Relaxed structures from a DFT study of the aqueous half-reaction [WOF3(OH)(H2O)]⁻ + e⁻ ⇌ [WF3(OH)3]²⁻

They can include metastable forms and fragments. Learned potentials proposed many of the starting structures.

A dissolved species (3 F, 3 H, 3 O and 1 W atoms, charge -2, triplet), relaxed in B3LYP-D4 in a continuum of water:
10
pbc="F F F"
W -0.151 -0.086 -0.087
F 0.263 -1.086 -1.832
F -2.111 -0.63 -0.256
F -0.544 0.92 1.659
O 0.097 -1.794 0.961
O 1.77 0.43 0.049
O -0.652 1.56 -1.146
H 0.293 -2.574 0.418
H 1.987 0.953 0.837
H -0.952 2.307 -0.604

A dissolved species (3 F, 3 H, 3 O and 1 W atoms, charge -2, triplet), relaxed in B3LYP-D4 in a continuum of water:
10
pbc="F F F"
W -0.241 -0.173 0.069
F -0.874 -1.789 -1.003
F -1.781 -0.447 1.401
F 1.305 0.116 -1.251
O 0.873 -1.478 1.135
O -1.477 0.918 -1.098
O 0.362 1.406 1.127
H -1.074 1.236 -1.921
H 1.759 -1.636 0.775
H 1.148 1.847 0.767

A dissolved species (3 F, 3 H, 3 O and 1 W atoms, charge -2, triplet), relaxed in B3LYP-D4 in a continuum of water:
10
pbc="F F F"
W 0.149 0.186 0.403
F -0.265 1.121 2.209
F 1.082 -1.314 1.394
F 1.993 1.032 0.433
O 0.534 -0.718 -1.43
O -0.561 1.772 -0.556
O -1.576 -0.787 0.567
H -0.534 1.709 -1.524
H 0.929 -1.596 -1.335
H -1.75 -1.405 -0.162

A dissolved species (3 F, 3 H, 3 O and 1 W atoms, charge -2, triplet), relaxed in B3LYP-D4 in a continuum of water:
10
pbc="F F F"
W -0.048 0.178 0.377
F 1.109 1.751 1.079
F -1.705 1.241 0.872
F -0.241 -0.557 2.252
O -1.2 -1.414 -0.303
O 1.614 -0.883 0.13
O -0.068 1.003 -1.43
H -1.339 -1.39 -1.261
H 1.461 -1.772 -0.227
H 0.416 1.843 -1.488

A dissolved species (3 F, 3 H, 3 O and 1 W atoms, charge -2, triplet), relaxed in B3LYP-D4 in a continuum of water:
10
pbc="F F F"
W -0.246 0.114 0.195
F -0.68 1.939 1.082
F -0.339 -0.766 2.018
F -2.224 -0.333 0.15
O 1.685 0.483 0.491
O -0.386 0.951 -1.6
O 0.2 -1.684 -0.75
H 1.853 1.356 0.882
H -0.212 0.348 -2.341
H 0.349 -2.408 -0.125

A dissolved species (3 F, 1 H, 2 O and 1 W atoms, charge -2, singlet), relaxed in B3LYP-D4 in a continuum of water:
7
pbc="F F F"
W -0.325 -0.273 -0.3
F 1.008 -1.648 0.326
F -0.545 -1.653 -1.688
F -0.38 0.35 1.675
O 1.012 1.201 -0.082
O -1.786 0.569 -0.795
H 1.016 1.454 0.865

A dissolved species (3 F, 3 H, 3 O and 1 W atoms, charge -2, singlet), relaxed in B3LYP-D4 in a continuum of water:
10
pbc="F F F"
W 0.04 0.145 0.166
F -0.571 -1.07 1.536
F 1.029 1.188 1.678
F 0.728 1.462 -1.066
O -1.77 1.115 0.21
O 1.857 -0.804 0.147
O -0.946 -0.843 -1.298
H -2.369 0.738 -0.462
H 2.428 -0.397 0.826
H -0.427 -1.533 -1.736

A dissolved species (3 F, 3 H, 3 O and 1 W atoms, charge -2, singlet), relaxed in B3LYP-D4 in a continuum of water:
10
pbc="F F F"
W 0.037 0.108 0.725
F 1.135 -1.279 1.913
F -0.842 0.387 2.557
F -1.222 -1.499 0.504
O 0.599 -0.489 -1.334
O -1.419 1.175 -0.287
O 1.315 1.326 0.769
H -1.462 1.02 -1.247
H 0.381 0.104 -2.078
H 1.477 -0.852 -1.521

A dissolved species (3 F, 3 H, 3 O and 1 W atoms, charge -2, singlet), relaxed in B3LYP-D4 in a continuum of water:
10
pbc="F F F"
W 0.074 0.397 -0.211
F -1.52 1.622 -0.805
F 0.979 1.403 -1.812
F 0.712 1.933 0.817
O -0.65 -0.926 -1.424
O -0.667 -0.449 1.481
O 1.642 -0.737 0.356
H 1.441 -1.182 1.204
H -0.434 -1.862 -1.299
H -1.577 -0.199 1.694

A dissolved species with 12 outer waters (3 F, 27 H, 15 O and 1 W atoms, charge -2, triplet), relaxed in B3LYP-D4 in a continuum of water:
46
pbc="F F F"
W -0.848 0.065 0.233
F 0.072 -0.788 -1.376
F -2.617 -0.839 -0.22
F -1.767 0.932 1.901
O -0.485 -1.573 1.36
O 0.911 0.913 0.66
O -1.487 1.595 -0.888
H -0.225 -2.394 0.882
H 0.94 1.378 1.517
H -1.926 2.318 -0.402
O 1.233 -1.258 3.377
H 1.085 -1.927 4.061
H 0.553 -1.436 2.666
O 2.813 -2.837 -0.56
H 2.914 -2.107 0.108
H 3.566 -3.426 -0.407
O -0.865 -0.551 -3.881
H -0.969 0.432 -3.886
H -0.457 -0.714 -3
O -2.42 -1.461 3.305
H -1.729 -1.696 2.64
H -2.527 -0.51 3.126
O 2.989 -0.807 1.235
H 2.607 -1.12 2.081
H 2.299 -0.172 0.924
O 2.576 1.799 -1.278
H 1.947 1.494 -0.572
H 3.067 1.003 -1.531
O -2.767 3.308 1.145
H -2.157 4.003 1.433
H -2.428 2.486 1.565
O 0.35 -3.876 0.005
H 0.456 -4.615 0.623
H 1.273 -3.577 -0.198
O 0.373 1.42 3.576
H -0.478 1.31 3.107
H 0.717 0.502 3.638
O -1.13 2.17 -3.495
H -0.207 2.513 -3.525
H -1.289 1.987 -2.53
O -3.356 -1.293 -2.797
H -3.129 -1.144 -1.854
H -2.527 -1.053 -3.27
O 1.523 3.007 -3.486
H 1.628 3.959 -3.34
H 1.896 2.581 -2.673

A dissolved species with 12 outer waters (3 F, 27 H, 15 O and 1 W atoms, charge -2, triplet), relaxed in B3LYP-D4 in a continuum of water:
46
pbc="F F F"
W -0.11 -0.214 0.221
F 0.202 -0.98 -1.657
F -2.036 -0.902 0.175
F -0.431 0.502 2.121
O 0.381 -1.97 1.082
O 1.754 0.475 0.189
O -0.876 1.495 -0.555
H 0.339 -2.764 0.502
H 1.968 1.056 0.945
H -0.672 2.301 -0.039
O -2.926 -4.331 2.406
H -2.652 -5.255 2.502
H -2.177 -3.8 2.782
O -0.527 2.666 -2.996
H -0.71 2.2 -2.139
H 0.197 3.279 -2.757
O 1.507 2.335 2.494
H 1.159 2.991 1.851
H 0.785 1.668 2.53
O -0.029 -4.229 -0.563
H 0.107 -5.054 -0.075
H -1.002 -4.045 -0.488
O 2.678 -1.866 2.531
H 1.85 -1.907 1.987
H 3.184 -1.139 2.139
O 2.894 1.567 -1.998
H 2.349 1.178 -2.72
H 2.519 1.145 -1.179
O -0.919 -2.725 3.306
H -0.261 -3.148 3.877
H -0.413 -2.433 2.497
O 1.003 0.465 -3.767
H 0.704 -0.13 -3.041
H 0.436 1.262 -3.645
O 1.705 3.976 -1.826
H 2.235 3.132 -1.893
H 2.311 4.696 -2.054
O -2.638 -3.485 -0.23
H -2.457 -2.525 -0.107
H -2.803 -3.819 0.684
O 0.296 3.891 0.519
H -0.129 4.744 0.688
H 0.829 4.014 -0.306
O -3.517 1.663 -1.221
H -3.546 2.436 -1.803
H -2.561 1.583 -0.969
